First-principles data

monoclinic ordered Sr0.75Ca0.25CdO2 (space group No. 6) by r2SCAN => electron effective mass 0.29 m_e
rhombohedral Cs3MoO3H3 (space group No. 146), on the lattice of Cs3MoO3F3 by AM05 => electron effective mass 1.04 m_e
B1 aluminum nitride, -1.5% uniaxial strain along [001] by rVV10 => electron effective mass 0.39 m_e
monoclinic ordered BiTa0.5Nb0.5O4 (space group No. 13) by r2SCAN => electron effective mass 0.51 m_e
defect chalcopyrite mercury gallium selenide, +3% uniaxial strain along [001], other dimensions held by GLLB-SC => electron effective mass 0.14 m_e
orthorhombic ScBiO4 (space group No. 65), at 4 GPa by r2SCAN => electron effective mass 0.26 m_e
orthorhombic C4H6S2 (space group No. 43) by rVV10 => electron effective mass 1.10 m_e
orthorhombic BaGa2Se4 (space group No. 66), +2.25% biaxial strain in the (010) plane by vdW-DF2 => electron effective mass 0.42 m_e
tetragonal Cu2BiAlSe4 (space group No. 121) by mBJ => electron effective mass 0.69 m_e
monoclinic Ca5O4Se (space group No. 12) by PBEsol (remark: doubtful) => electron effective mass 0.53 m_e
triclinic C16H4Br4N4 (space group No. 2), +3.6% biaxial strain in the (100) plane by vdW-DF2 => electron effective mass 3.34 m_e
orthorhombic BaMg3O4 (space group No. 65) by PBEsol => electron effective mass 0.28 m_e